Simulation summary

Within HSE12, the (001) facet of perovskite yttrium orthoscandate (film thickness 10.8 Å) is found to have a computed direct band gap of 5.416 eV.
Within DFT-HSE06, the (100) surface of FeCoPd2 (I4/mmm) (5.6 Å film) (remark: doubtful: it includes the strain energy of another functional's geometry) is found to have a γ_surf of 1.6 J/m2.
Ti3NbAl12 (Im-3m) was studied in DFT (LDA), where its density of states N(E) averaged over approximately E_F ± 0.4 eV equals 0.589 states/eV per atom.
Sn2AuAgSb2 (#29) was studied in DFT-PBEsol, where its density of states N(E) averaged over approximately E_F ± 0.4 eV equals 0.369 states/eV per atom.
Within DFT-r2SCAN, Rh8Ti (#139) is found to have an E_form of -0.3 eV/atom.
A neutral P vacancy defect (site 1 of 5) in Al5Ga3P5As3 (#8) (32-atom supercell, referenced to the pure elements) was studied in DFT-PBEsol, where its defect formation energy equals 3.3 eV.
A neutral Ge vacancy defect (4-fold site) in Au4Sr2Ge3As (#115) (30-atom supercell) was studied in DFT-r2SCAN, where its mean outward NN displacement Δr around the defect equals 0.080 Å and its maximum host-atom displacement equals 0.114 Å.
A neutral In vacancy defect in InZnAg (#156) (27-atom supercell) was studied in DFT-HSE06 (remark: doubtful), where its density of states N(E) averaged over approximately E_F ± 0.4 eV equals 0.290 states/eV per atom.
Within DFT-PBEsol, O-site N in RuK2O2F4 (#12) (sublattice concentration 1/8) (remark: doubtful) is found to have a computed maximum gap around the Fermi energy of 0.721 eV.
Within BEEF-vdW, Ti2Mo4Si5 (C2/c) is found to have a density of states N(E) averaged over approximately E_F ± 0.4 eV of 0.644 states/eV per atom.
Within DFT-HSE06, tetragonal Al3PdCe is found to have a density of states N(E) averaged over approximately E_F ± 0.2 eV of 0.446 states/eV per atom.
Ca substituting for Ba (site 2 of 2) in Ba3ScNb2O9 (P-3m1) (1 in 6) was studied in DFT-HSE06, where its density of states N(E) averaged over approximately E_F ± 0.4 eV equals 0.198 states/eV per atom.
A neutral native Zr interstitial in TaZrK2O6 (#225) (40-atom supercell, referenced to the pure elements) was studied in SOGGA (remark: doubtful: it includes the strain energy of another functional's geometry), where its defect formation energy equals -7.8 eV.
The (11-20) facet of In2NiPt3La2 (#156) (film thickness 4.6 Å) was studied in HISS, where its vacuum work function equals 3.3 eV.
Within PET-OMat-S (machine-learned potential), Mo4W3Nb2 (#164) is found to have a Voigt–Reuss–Hill shear modulus of 108.6 GPa, a Young's modulus E in the Hill approximation of 284.7 GPa, an elastic stiffness coefficient c11 of 391.0 GPa, an elastic stiffness coefficient c12 of 175.0 GPa, an elastic stiffness coefficient c13 of 189.2 GPa and an elastic stiffness coefficient c33 of 370.8 GPa.
Within MS1, the (001) surface of Ni2B (Pnma) (12.5 Å film) is found to have a density of states N(E) averaged over approximately E_F ± 0.2 eV of 0.599 states/eV per atom.